At the SOGGA level, a (0001)-oriented Nb<sub>2</sub>V<sub>3</sub>Mo<sub>2</sub> surface (R-3m) (12.5 Å film) shows a work function φ of 3.89 eV.
According to HSE06, a (10-10)-oriented ScMnGe surface (P-62m) (5.6 Å film) has a calculated energy band gap of 0.00 eV.